Calculated properties

wurtzite-type GaN with scandium substituted on 25% of the cation sites, (0001) layer biaxially strained by -3%, one Ga$_{36}$Sc$_{12}$N$_{48}$ quasirandom cell, no configurational averaging / DFT-LDA (remark: not checked against measurements) / static k value perpendicular to the c-axis at fixed strain 10.22 / static dielectric constant along c at fixed strain 11.60
wurtzite AlN co-doped with Sr (4.17% of cation sites) and Ge (4.17% of cation sites), cell and ions relaxed to zero stress, single Al$_{44}$Sr$_2$Ge$_2$N$_{48}$ SQS cell / HSE06 hybrid DFT / static k value perpendicular to the c-axis at fixed strain 8.15 / static dielectric constant along c at fixed strain 10.17
wurtzite GaN with Sb on 16.7% of the cation sites, stress-free, one quasi-random Ga40Sb8N48 cell / DFT-LDA (remark: not checked against measurements; the gap is narrow, which makes responses unsure) / static k value perpendicular to the c-axis at fixed strain 19.38 / static dielectric constant along c at fixed strain 21.41
wurtzite Al$_{0.67}$Sc$_{0.33}$N co-doped with Zn (8.33% of cation sites) and Hf (8.33% of cation sites), cell and ions relaxed to zero stress, single Al$_{24}$Sc$_{16}$Hf$_4$Zn$_4$N$_{48}$ SQS cell / r²SCAN+rVV10 / static k value perpendicular to the c-axis at fixed strain 10.12 / static dielectric constant along c at fixed strain 15.92
wurtzite GaN co-doped with Mg (12.5% of cation sites) and Ti (12.5% of cation sites), cell and ions relaxed to zero stress, single Ga$_{36}$Mg$_6$Ti$_6$N$_{48}$ SQS cell / DFT-LDA (remark: not checked against measurements) / static k value perpendicular to the c-axis at fixed strain 10.85 / static dielectric constant along c at fixed strain 12.71
wurtzite-type Al$_{0.83}$Sc$_{0.17}$N with gadolinium substituted on 16.7% of the cation sites, cell and ions relaxed to zero stress, single Al$_{32}$Sc$_8$Gd$_8$N$_{48}$ SQS cell / HSE06 hybrid DFT / static k value perpendicular to the c-axis at fixed strain 10.05 / static dielectric constant along c at fixed strain 12.85
wurtzite Al0.67Sc0.33N with Y on 4.17% of the cation sites, stress-free, one quasi-random Al30Sc16Y2N48 cell / DFT (PBEsol) / static k value perpendicular to the c-axis at fixed strain 10.32 / static dielectric constant along c at fixed strain 14.67
wurtzite-type Al$_{0.67}$Sc$_{0.33}$N with lanthanum substituted on 2.08% of the cation sites, cell and ions relaxed to zero stress, single Al$_{31}$Sc$_{16}$LaN$_{48}$ SQS cell / DFT (PBEsol) / static k value perpendicular to the c-axis at fixed strain 10.48 / static dielectric constant along c at fixed strain 14.56
wurtzite AlN co-doped with Li (2.08% of cation sites) and Si (4.17% of cation sites), cell and ions relaxed to zero stress, single Al$_{45}$Si$_2$LiN$_{48}$ SQS cell / r²SCAN+rVV10 / static k value perpendicular to the c-axis at fixed strain 7.85 / static dielectric constant along c at fixed strain 9.30
wurtzite-type GaN with gadolinium substituted on 25% of the cation sites, cell and ions relaxed to zero stress, single Ga$_{36}$Gd$_{12}$N$_{48}$ SQS cell / DFT (PBEsol) (remark: not checked against measurements) / static k value perpendicular to the c-axis at fixed strain 12.01 / static dielectric constant along c at fixed strain 14.53
wurtzite Al0.67Sc0.33N with Mg on 4.17% of the cation sites and Hf on 4.17% of the cation sites, stress-free, one quasi-random Al28Sc16Hf2Mg2N48 cell / r²SCAN+rVV10 / static k value perpendicular to the c-axis at fixed strain 9.60 / static dielectric constant along c at fixed strain 13.61
wurtzite AlN with In on 4.17% of the cation sites and Lu on 4.17% of the cation sites, stress-free, one quasi-random Al44In2Lu2N48 cell / r2SCAN meta-GGA / static k value perpendicular to the c-axis at fixed strain 8.15 / static dielectric constant along c at fixed strain 9.70
wurtzite GaN co-doped with Zn (16.7% of cation sites) and Hf (16.7% of cation sites), cell and ions relaxed to zero stress, single Ga$_{32}$Zn$_8$Hf$_8$N$_{48}$ SQS cell / DFT (PBEsol) (remark: not checked against measurements) / static k value perpendicular to the c-axis at fixed strain 11.40 / static dielectric constant along c at fixed strain 14.26